Task: estimate the r²SCAN+U+rVV10 result for spinel nickel germanate.
Answer: cell volume per atom 10 Å³/atom